Task: estimate the DFT-r2SCAN result for Sc5PtAu4(110) surface (P4/mmm, no. 123) (4.7 Å thick film).
Answer: surface energy 1.23 J/m2